{"formula": "P substituting for Ni at the Σ3 (112)[1-10] symmetric tilt grain boundary in NiAl with the CsCl structure", "case": "1 solute atom per 0.80 nm²", "xc": "r²SCAN", "remark": "not checked against measurements", "minimum segregation energy over all sites, relative to a substitutional site in bulk NiAl (negative if bound) [eV]": -0.80}